DFT results

r2SCAN run on Rh3Hf7 [P4/mmm] finished: magnetic moment = 0.00 μ_B/atom
r2SCAN run on BeCaGe [P-6m2] finished: magnetic moment = 0.00 μ_B/atom